DFT results

CuBi2MnO6 [C2/m, #12] was studied in PBEsol+DMFT (remark: not the ground state), where its largest lasting moment of a d shell in the paramagnet equals 2.952 μB and its largest instantaneous moment of a d shell equals 3.149 μB.
Within PBEsol+DMFT, HfTi3CN3 [Pm-3m] is found to have a largest lasting moment of a d shell in the paramagnet of 0.079 μB, a largest instantaneous moment of a d shell of 1.456 μB and a mass enhancement of the quasiparticles of 1.146.
Within PBEsol+DMFT, LaFeF6 [Fm-3m, #225] (+1.6% biaxial strain in (110), no Poisson relaxation) is found to have a largest lasting moment of a d shell in the paramagnet of 4.817 μB and a largest instantaneous moment of a d shell of 4.834 μB.
Within PBEsol+DMFT, ScNi3B2 [P6/mmm, #191] is found to have a largest lasting moment of a d shell in the paramagnet of 0.056 μB, a largest instantaneous moment of a d shell of 1.052 μB and a mass enhancement of the quasiparticles of 1.169.
Within PBEsol+DMFT, Cr2Ge2STe3 [R3m, #160] is found to have a largest lasting moment of a d shell in the paramagnet of 4.206 μB and a largest instantaneous moment of a d shell of 4.307 μB.
ZrTi2Se6 [R-3, #148] was studied in PBEsol+DMFT, where its largest lasting moment of a d shell in the paramagnet equals 0.039 μB, its largest instantaneous moment of a d shell equals 1.460 μB and its mass enhancement of the quasiparticles equals 1.065.
Within PBEsol+DMFT, Ba2CuNiO4 [C2/m, #12] (biaxially strained by -3% in the (001) plane) is found to have a largest lasting moment of a d shell in the paramagnet of 0.803 μB and a largest instantaneous moment of a d shell of 0.931 μB.
DyRu2P2 [I4/mmm, #139] was studied in PBEsol+DMFT, where its largest lasting moment of a d shell in the paramagnet equals 0.000 μB, its largest instantaneous moment of a d shell equals 1.438 μB and its mass enhancement of the quasiparticles equals 1.071.